First-principles data

Compound; Space group; Functional; Remark; Bulk over shear modulus; Longitudinal sound speed [km/s]; Transverse sound speed [km/s]; Mean sound speed [km/s]; Debye temperature [K]; Minimum lattice thermal conductivity [W/(m K)]
La₃GeSb; Cmcm, No. 63; r2SCAN+rVV10; metallic, and in good metals electrons carry most of the heat; 1.68; 3.71; 2.14; 2.37; 222; 0.44
BaCa₂Bi₂O₇; I4/mmm, No. 139; DFT-r2SCAN; metallic, and in good metals electrons carry most of the heat; 2.55; 5.10; 2.59; 2.90; 343; 0.90
Ca3AgAu2In3; P-62m; DFT-r2SCAN; metallic, and in good metals electrons carry most of the heat; 2.53; 3.48; 1.77; 1.98; 205; 0.47
InMo₃Se₃; P6₃/m, No. 176; r2SCAN+rVV10; metallic, and in good metals electrons carry most of the heat; 1.83; 3.37; 1.89; 2.11; 224; 0.51
Zn₂MnTe₃; Cc, No. 9; r2SCAN+rVV10; -; 2.52; 3.70; 1.89; 2.11; 205; 0.44
Y₅In; Cmmm, No. 65; DFT-r2SCAN; metallic, and in good metals electrons carry most of the heat; 1.71; 3.98; 2.28; 2.54; 242; 0.49
TlCu₂Te₂; I4/mmm, No. 139; DFT-r2SCAN; metallic, and in good metals electrons carry most of the heat; 2.59; 2.64; 1.33; 1.49; 152; 0.34
ZrPt₂Cu; Pmmn, No. 59; DFT-r2SCAN; metallic, and in good metals electrons carry most of the heat; 2.87; 4.54; 2.21; 2.49; 296; 0.80
CaSc₂Ga₃; P4/mmm, No. 123; DFT-r2SCAN; metallic, and in good metals electrons carry most of the heat; 1.97; 4.85; 2.67; 2.97; 324; 0.76
Mg₆Ir₂Pt; P3̄m1, No. 164; DFT-r2SCAN; metallic, and in good metals electrons carry most of the heat; 1.96; 4.46; 2.46; 2.74; 321; 0.81
CoSn₂; Cmce, No. 64; DFT-r2SCAN; metallic, and in good metals electrons carry most of the heat; 1.26; 4.19; 2.60; 2.87; 321; 0.74
Zn2ScSbO6; R3; DFT-r2SCAN; -; 2.25; 7.14; 3.77; 4.22; 563; 1.6
La₃Y₁₃O₂₄; C2, No. 5; DFT-r2SCAN; -; 2.38; 6.49; 3.37; 3.77; 450; 1.2
Cr₃FePd₁₂; P4/mmm, No. 123; DFT-r2SCAN; metallic, and in good metals electrons carry most of the heat; 2.81; 4.89; 2.41; 2.70; 329; 0.90
TiIrPdZn; I4̄m2, No. 119; DFT-r2SCAN; metallic, and in good metals electrons carry most of the heat; 2.54; 5.16; 2.62; 2.94; 361; 0.98
Ba2Ag3Ga4Sn; P-4m2; DFT-r2SCAN; metallic, and in good metals electrons carry most of the heat; 2.25; 3.55; 1.88; 2.10; 217; 0.49